Calculated properties

compound  symmetry  case  method  result
Al6Sr4O12Te  I-43m  electrons  HSE06 + SOC  largest ratio of power factor to scattering time at 300 K 2.5 ×10¹⁰ W/(m K² s); largest ratio of power factor to scattering time at 600 K 7.0 ×10¹⁰ W/(m K² s); largest ratio of power factor to scattering time at 900 K 13 ×10¹⁰ W/(m K² s)
Bi2BaO4  R-3m  electrons  HSE06 + SOC  absolute Seebeck coefficient S(T = 600 K) at doping level N = 1e+18 cm⁻³ -780 uV/K; absolute Seebeck coefficient S(T = 600 K) at doping level N = 1e+19 cm⁻³ -582 uV/K; absolute Seebeck coefficient S(T = 600 K) at doping level N = 1e+20 cm⁻³ -384 uV/K; absolute Seebeck coefficient S(T = 600 K) at doping level N = 1e+21 cm⁻³ -186 uV/K
SrGeSe2  Pmc21  at 600 K  r²SCAN+rVV10  lattice heat conductivity 1.2 W m-1 K-1; monoisotopic lattice thermal conductivity 1.2 W m-1 K-1; lattice thermal conductivity of a polycrystal with 100 nm grains 1.1 W m-1 K-1; lattice thermal diffusivity 0.75 mm²/s; constant-volume heat capacity 1.59 MJ/(m³ K); heat-capacity-weighted anharmonic linewidth (% of frequency) 4.5
BiTaO4  P-1  at 300 K  r2SCAN  lattice heat conductivity 2.1 W m-1 K-1; monoisotopic lattice thermal conductivity 2.1 W m-1 K-1; lattice thermal conductivity of a polycrystal with 100 nm grains 1.8 W m-1 K-1; lattice thermal diffusivity 0.85 mm²/s; constant-volume heat capacity 2.42 MJ/(m³ K); heat-capacity-weighted anharmonic linewidth (% of frequency) 4.0
ZnMgSi2P4  I-4  holes  r²SCAN + SOC  absolute Seebeck coefficient S(T = 300 K) at doping level N = 1e+18 cm⁻³ 475 uV/K; absolute Seebeck coefficient S(T = 300 K) at doping level N = 1e+19 cm⁻³ 295 uV/K; absolute Seebeck coefficient S(T = 300 K) at doping level N = 1e+20 cm⁻³ 166 uV/K; absolute Seebeck coefficient S(T = 300 K) at doping level N = 1e+21 cm⁻³ 75 uV/K
Ba2FeGe2O7  P-421m  -  r²SCAN+U  E_form -2.42 eV/atom
Mn2Sr2BaSi4O14  C2  -  r²SCAN+U  root mean square displacement (RMSD) of O along the crystallographic a axis at 298 K 0.093 Å; r.m.s. amplitude of vibration of oxygen parallel to the b axis at 298 K 0.088 Å; u_rms of O along c at 298 K 0.083 Å
chalcopyrite InLiSe2  I-42d  -  r²SCAN and r²SCAN+rVV10  max. EO coefficient r_ij 3.78 pm/V; maximum n³r 45.9 pm/V; maximum n³r/ε with ε along the applied field 5.39 pm/V
ZnCdSe2  Pmn21  holes  r²SCAN + SOC  absolute Seebeck coefficient S(T = 900 K) at doping level N = 1e+18 cm⁻³ 652 uV/K; absolute Seebeck coefficient S(T = 900 K) at doping level N = 1e+19 cm⁻³ 455 uV/K; absolute Seebeck coefficient S(T = 900 K) at doping level N = 1e+20 cm⁻³ 267 uV/K; absolute Seebeck coefficient S(T = 900 K) at doping level N = 1e+21 cm⁻³ 118 uV/K
Cs2PdI2Cl4  I4/mmm  holes  HSE06 + SOC  absolute Seebeck coefficient S(T = 300 K) at doping level N = 1e+18 cm⁻³ 556 uV/K; absolute Seebeck coefficient S(T = 300 K) at doping level N = 1e+19 cm⁻³ 361 uV/K; absolute Seebeck coefficient S(T = 300 K) at doping level N = 1e+20 cm⁻³ 192 uV/K; absolute Seebeck coefficient S(T = 300 K) at doping level N = 1e+21 cm⁻³ 85 uV/K
AgYCaSe3  P21/m  -  HSE06 + SOC  S_undoped(900 K) with DOS scattering -710 uV/K
Cu2BaO2  I41/amd  -  r²SCAN + SOC  conductivity-to-relaxation-time ratio (undoped, a direction, 900 K) 0.00072 ×10¹⁸ per Ω m s; intrinsic electrical conductivity in the c direction divided by the relaxation time at 900 K 0.00034 ×10¹⁸ per Ω m s
Bi4Ni4ZrHf2  I-42m  -  r2SCAN  high-frequency relative permittivity 20.3; ε_ion 3.99; index of refraction 4.51; linear birefringence 0.085; reflectance R (hν < E_g) 0.406; clamped-ion polarisability 48.2 Å³ per formula unit
Al2CaGe2O8  P-3  at 300 K  r2SCAN  50% quantile of the κ_L-weighted phonon frequency distribution 65 cm-1; 90% quantile of the κ_L-weighted phonon frequency distribution 185 cm-1
Mg3SrSi2  C2/m  at 600 K  r2SCAN  ω at 50% κ_ph accumulation (100 nm grains) 53 cm-1; ω at 90% κ_ph accumulation (100 nm grains) 170 cm-1
Y2BaSi2O7F2  P-1  electrons  r²SCAN + SOC  absolute Seebeck coefficient S(T = 600 K) at doping level N = 1e+18 cm⁻³ -609 uV/K; absolute Seebeck coefficient S(T = 600 K) at doping level N = 1e+19 cm⁻³ -412 uV/K; absolute Seebeck coefficient S(T = 600 K) at doping level N = 1e+20 cm⁻³ -225 uV/K; absolute Seebeck coefficient S(T = 600 K) at doping level N = 1e+21 cm⁻³ -88 uV/K